Compound & Symmetry & System & Functional & Result \\
\hline
monoclinic MgFeCo2C & C2/m, monoclinic & - & DFT-r2SCAN & modulus of rigidity (G) 91.0 GPa; Young's modulus 225 GPa; negative ratio of transverse to axial strain 0.23; crystal density 6.16 g/cm^3; bulk modulus B 141 GPa; universal anisotropy index A^U 0.35 \\
triclinic C11H9ClN2O2 & P-1, triclinic & - & r2SCAN+rVV10 & hole effective mass mh* at 17° to the [1−1−1] axis 3.3 mₑ; hole effective mass mh* at 36° to the [111] axis 7.9 mₑ; hole effective mass mh* at 19° to the [01−1] axis 10 mₑ \\
tetragonal Cs2RbScF6 & I4/m, tetragonal & - & DFT-r2SCAN & ΔEf -3.57 eV atom⁻¹ \\
triclinic C5H16N2O11S2U & P-1, triclinic & - & r2SCAN+rVV10 shifted to the HSE06 gap & refractive index at 589 nm nearly parallel to a* 1.66; refractive index at 589 nm in a direction 22° from the b axis 1.70; principal refractive index at 589 nm (axis inclined 40° to c) 1.71 \\
monoclinic MoP2O7 & C2, monoclinic & - & r2SCAN+U shifted to the HSE06 gap & theoretical blueshift of the absorption onset from the bandgap 0.19 eV; direct absorption edge (α = 10 μm⁻¹) 3.88 eV; α at 589 nm (direct transitions only) 2.0 per μm; ideal solar conversion efficiency of a 0.5 micron thick PV cell without phonon-assisted absorption 9.7 % \\
Ni4GeSb & Cmcm & 121Sb Mössbauer spectrum & DFT-r2SCAN & antimony isomer shift referenced to InSb 2.42 mm/s; quadrupolar coupling constant at the Sb nucleus -2.28 mm/s; principal component of the electric field gradient at the antimony site 5.20 ×10²¹ V/m²; antimony electric field gradient (EFG) asymmetry parameter 0.06 \\
triclinic C10H10Cl2N2O & P-1, triclinic & - & r2SCAN+rVV10 & ΔEf -0.13 eV atom⁻¹ \\
orthorhombic Mg8Pd2In3 & Cmmm, orthorhombic & - & DFT-r2SCAN & reflectance at 450 nm 70 %; reflectance at 550 nm 73 %; reflectance at 633 nm 76 %; reflectance at 650 nm 75 % \\
TaNiIrAl & I-4m2 & - & DFT-r2SCAN & logarithmic volume derivative of the magnetic moment 0.18; bulk modulus B 233 GPa \\
tetragonal RbBaBiO4 & I4mm, tetragonal & - & r2SCAN shifted to the HSE06 gap & long-wavelength refractive index 2.04; optical dielectric constant 4.18; index of refraction at 589 nm 2.15; long-wavelength birefringence 0.097; Δn(589 nm) 0.107; direct absorption edge (α = 1 μm⁻¹) 2.87 eV \\
rhombohedral Cu3VTe3S & R3m, rhombohedral & - & DFT-HSE06 & theoretical minimum direct band gap 1.50 eV; theoretical E_gap with SO coupling 0.99 eV; theoretical minimum vertical band gap in the presence of SOC 1.50 eV \\
triclinic C8H20F6N4O6PRh2 & P-1, triclinic & - & r2SCAN+rVV10 & valence band effective density of states Nv at room temperature 1e+21 cm⁻³; energy separation to the next valence band of the same spin 0.01 eV; energy spacing ΔE between the α- and β-spin valence-band tops 0.01 eV \\